First-principles data

1. bare W(110), reaction C4H9S* + H2 → BuSH + H* at a full inhibitor layer of butanethiol (bound by BuSH → C4H9S* + ½ H2; 6.1 per nm²), 1.48 nm² cell, gas at 10 Pa: transition-state theory on rev-vdW-DF2//r2SCAN+rVV10 (remark: r2SCAN+rVV10 missed its lab check on layers' densities and losses; a higher saddle may lie on the way; a lower path may exist) log10 kr (reverse reaction, kr in s⁻¹) at 250 °C 12.4, log10 of the reaction probability per impingement at T = 250 °C -17.4
2. clean Cu(111), reaction Ru(EtCp)(dmpd) → C14H19Ru* + H* (by C-H scission; Ru(EtCp)(dmpd) = (2,4-dimethylpentadienyl)(ethylcyclopentadienyl)ruthenium) at a full inhibitor layer of 3-hexyne (bound by hexyne → C6H9* + ½ H2; 2.7 per nm²), supercell area 1.48 nm², p_gas = 10 Pa: transition-state theory on r2SCAN+rVV10 (remark: not checked against measurements; a product has no bond to the surface, and might desorb; an unconfirmed saddle; the inhibitors move aside, over an unknown barrier; with estimated vibrations) log10 kr (reverse reaction, kr in s⁻¹) at 250 °C 8.0